DFT results

Compound & Case & Functional & Remark & Result \\
\hline
Al vacancy near the interface of SiO₂ on the polar faces of Al₀.₂₅Ga₀.₇₅N & 3.1 Å into the Al0.25Ga0.75N from interface 1, the metal face, (0001), of Al0.25Ga0.75N against SiO2, at a site bonded to 4 N & DFT-HSE06 & one site in one model; includes a wider rearrangement of the stack; not converged with the cell's size; this method missed its lab check; includes rebonding & vertical level above valence band of Al0.25Ga0.75N (charge -2 to -3) 3.16 eV; relaxation energy after the vertical transition (charge -2 to -3) 1.02 eV; vertical level above valence band of Al0.25Ga0.75N (charge -3 to -2) 1.19 eV; relaxation energy after the vertical transition (charge -3 to -2) 0.95 eV; mass-weighted displacement ΔQ between the charge states (-2/-3) 13.0 amu^½ Å \\
a Ga vacancy near the interface of Si3N4 on the polar faces of Al0.25Ga0.75N & 5.8 Å into the Al0.25Ga0.75N from interface 1, the metal face, (0001), of Al0.25Ga0.75N against Si3N4, at a site bonded to 4 N & DFT-HSE06 & one site in one model; this method missed its lab check & vertical level above valence band of Al0.25Ga0.75N (charge -2 to -3) 3.19 eV; relaxation energy after the vertical transition (charge -2 to -3) 0.74 eV; mass-weighted displacement ΔQ between the charge states (-2/-3) 1.9 amu^½ Å \\
N-vacancy defect near the interface between Al₂O₃ and Al₀.₂₅Ga₀.₇₅N(0001) & 0.9 Å into the Al0.25Ga0.75N from interface 2, the N face, (000-1), of Al0.25Ga0.75N against Al2O3, at a site bonded to 1 Al + 3 Ga & DFT-HSE06 & one site in one model; this method missed its lab check & vertical level above valence band of Al0.25Ga0.75N (charge +1 to 0) 4.24 eV; relaxation energy after the vertical transition (charge +1 to 0) 0.58 eV; vertical level above valence band of Al0.25Ga0.75N (charge 0 to +1) 2.88 eV; relaxation energy after the vertical transition (charge 0 to +1) 0.77 eV; mass-weighted displacement ΔQ between the charge states (+1/0) 2.6 amu^½ Å \\